Simulation summary

gas-phase reaction MoO₂Cl₂(AsH₃)⁻ (weakly bound complex) → MoO₂Cl(AsH₃)⁻ + Cl | ωB97M-V//ωB97X-D3(BJ) (remark: not checked against measurements; a ground state's spin is unsure) | dissociation energy at 0 K: 4.29 eV
removal of one neutral hydrogen atom from WH₂Cl₃⁺ in vacuum to leave WHCl₃⁺ | ωB97M-V//ωB97X-D3(BJ) (remark: not checked against measurements) | dissociation energy at 0 K: 2.11 eV
the gas-phase dissociation AlH(PH3)⁺ → AlH + PH3⁺ | ωB97M-V//ωB97X-D3(BJ) (remark: not checked against measurements) | dissociation energy at 0 K: 3.00 eV
gas-phase dissociation InCl3(PMe3)⁻ → InCl2(PMe3) + Cl⁻ | ωB97M-V//ωB97X-D3(BJ) (remark: not checked against measurements) | dissociation energy at 0 K: 1.81 eV
gas-phase dissociation CH2FCN⁻ (much stretched) → CH2FC⁻ (as loosely held pieces) + N, parent molecule: fluoroacetonitrile | ωB97M-V//ωB97X-D3(BJ) (remark: not checked against measurements) | dissociation energy at 0 K: 4.45 eV
gas-phase dissociation SiMe2(NEtMe)⁺ → SiMe(NEtMe) + CH3⁺ | ωB97M-V//ωB97X-D3(BJ) (remark: not checked against measurements) | dissociation energy at 0 K: 6.44 eV
the gas-phase dissociation ZnBrI⁻ → ZnBr⁻ + I | ωB97M-V//ωB97X-D3(BJ) (remark: not checked against measurements) | dissociation energy at 0 K: 2.20 eV
gas-phase dissociation BMe(PH3)⁺ (rearranged) → B(PH3) + CH3⁺ | ωB97M-V//ωB97X-D3(BJ) (remark: not checked against measurements; a structure keeps a stray imaginary mode; a ground state's spin is unsure) | dissociation energy at 0 K: 7.76 eV
gas-phase dissociation InMe2(Me-amd)⁻ (rearranged) → InMe2⁻ + Me-amd, Me-amd: N,N'-dimethylacetamidinato | ωB97M-V//ωB97X-D3(BJ) (remark: not checked against measurements; the ion is at best metastable) | dissociation energy at 0 K: 2.05 eV
the gas-phase dissociation SiCl2(OiPr)⁻ → SiCl(OiPr) + Cl⁻ | ωB97M-V//ωB97X-D3(BJ) (remark: not checked against measurements) | dissociation energy at 0 K: 1.68 eV
gas-phase dissociation SiMeCl⁺ → SiCl + CH3⁺ | ωB97M-V//ωB97X-D3(BJ) (remark: not checked against measurements) | dissociation energy at 0 K: 4.37 eV
unimolecular decomposition of isolated Ga(OAc)⁻ to OAc⁻ and atomic Ga | ωB97M-V//ωB97X-D3(BJ) (remark: not checked against measurements; more diffuse functions might bind the anion more; the ion is at best metastable) | dissociation energy at 0 K: 1.48 eV
the gas-phase dissociation TiBr4⁻ → TiBr3 + Br⁻ | ωB97M-V//ωB97X-D3(BJ) (remark: not checked against measurements; unsure, as CCSD(T) disagrees) | dissociation energy at 0 K: 2.89 eV
gas-phase fragmentation of RhHF₂⁺ to H⁺ and neutral RhF₂ | ωB97M-V//ωB97X-D3(BJ) (remark: not checked against measurements) | dissociation energy at 0 K: 4.67 eV
the gas-phase dissociation CH3CF2CH3⁺ → CH3CF2⁺ + CH3, parent molecule: 2,2-difluoropropane | ωB97M-V//ωB97X-D3(BJ) (remark: not checked against measurements) | dissociation energy at 0 K: 0.64 eV
the gas-phase dissociation FNO2⁻ (much stretched) → FNO + O⁻ | ωB97M-V//ωB97X-D3(BJ) (remark: not checked against measurements) | dissociation energy at 0 K: 3.17 eV
O⁻ + TaBr₂ dissociation channel of isolated TaOBr₂⁻ | ωB97M-V//ωB97X-D3(BJ) (remark: not checked against measurements; a ground state's spin is unsure) | dissociation energy at 0 K: 8.58 eV
Re⁺ production from gas-phase ReO⁺ by loss of atomic oxygen | ωB97M-V//ωB97X-D3(BJ) (remark: not checked against measurements; a ground state's spin is unsure) | dissociation energy at 0 K: 4.38 eV
gas-phase dissociation GaMe2(SiMe3)⁻ → GaMe2 + SiMe3⁻ | ωB97M-V//ωB97X-D3(BJ) (remark: not checked against measurements) | dissociation energy at 0 K: 2.21 eV
removal of one neutral fluorine atom from AsFCl⁺ in vacuum to leave AsCl⁺ | ωB97M-V//ωB97X-D3(BJ) (remark: not checked against measurements) | dissociation energy at 0 K: 4.48 eV
reaction CClI₃⁺(g, rearranged) → CI₃⁺(g) + Cl(g) | ωB97M-V//ωB97X-D3(BJ) (remark: not checked against measurements) | dissociation energy at 0 K: 1.28 eV
gas-phase dissociation B(CF3)3⁺ (rearranged) → B(CF3)2 + CF3⁺ | ωB97M-V//ωB97X-D3(BJ) (remark: not checked against measurements; the ion is at best metastable) | dissociation energy at 0 K: 3.11 eV
gas-phase fragmentation of AlFI⁺ to I⁺ and neutral AlF | ωB97M-V//ωB97X-D3(BJ) (remark: not checked against measurements) | dissociation energy at 0 K: 3.84 eV
fragmentation of gas-phase BCl(AsH₃)⁺ to AsH₃⁺ and neutral BCl | ωB97M-V//ωB97X-D3(BJ) (remark: not checked against measurements) | dissociation energy at 0 K: 2.34 eV